Computed values

Mg4AuO5 in I4/m was studied in r2SCAN meta-GGA, where its volume equals 10.2 Å³ per atom.